Formula	Space group	System	Theory	Result
BaPd2S4	P21/m	-	evGW@r2SCAN	calculated widest gap near the Fermi level 1.953 eV; calculated gap between filled and empty levels 1.953 eV
ilmenite-type zinc metasilicate	-	tin substitutional on silicon (SnSi), Sn doping level: 12.5%	HSE06	calculated widest gap near the Fermi level 5.330 eV; calculated gap between filled and empty levels 5.330 eV
TiSn2O6	P42/mnm	-	GGA-PBEsol	calculated widest gap near the Fermi level 1.696 eV; calculated gap between filled and empty levels 1.696 eV
Mg2PdO4	Cmmm	copper substitutional on palladium (CuPd), 1 in every 4 substituted	r2SCANh	calculated widest gap near the Fermi level 1.348 eV; calculated gap between filled and empty levels 1.348 eV; net spin moment of the cell 1 μB; largest spin moment on one atom 0.435 μB
Pb4SSe3	Pmm2	neutral S interstitial, 32-atom cell	rVV10	calculated widest gap near the Fermi level 0.258 eV; calculated gap between filled and empty levels 0.258 eV
ZrSn3S7Se	Pm	neutral missing sulfur atom (VS) (site 3 of 7), 36-atom simulation cell	RS-DDH	calculated widest gap near the Fermi level 1.282 eV; calculated gap between filled and empty levels 1.282 eV
Pb7S2Te5	P-1	aluminum substitutional on lead (AlPb) (next to 6 Te), 1 in every 14 substituted	HSE06	calculated widest gap near the Fermi level 0.842 eV; calculated gap between filled and empty levels 0.000 eV
In2SiO5	P-1	neutral Si interstitial, 32-atom cell	HSE06	calculated widest gap near the Fermi level 1.827 eV; calculated gap between filled and empty levels 1.827 eV